Computed values

clean α-Al2O3(0001), surface Al atom (bonded to 6 O; 1.0 Å below the surface's top heavy atom; one of 7 alike) by r²SCAN+rVV10 -> d_min(Al–O) 1.80 Å, max. Al-O bond distance 1.96 Å